Calculated properties

Q: What does transition-state theory on r2SCAN+rVV10 (no better than guessing on published processes) give for the initial uptake of MoF6 with no inhibitor on bare C54-TiSi2(001) versus amorphous Si3N4 with 4.3 NH2 and 4.3 NH per nm² (10 Pa precursor partial pressure) (remark: this method missed its lab check on sticking probabilities; first steps on ideal surfaces, not a film's selectivity; one patch of a glass that a learned potential made; the slab has a lower form; this approach missed its lab check on selectivity; uptake on TiSi2(001) may be too high)?
A: The decimal log of the ratio of uptake rates on TiSi2(001) and on Si3N4 at 250 °C is 0.2, the decimal log of the ratio of uptake rates on TiSi2(001) and on Si3N4 at 400 °C is 1.0 and the decimal log of the ratio of uptake rates on TiSi2(001) and on Si3N4 at 550 °C is 1.7.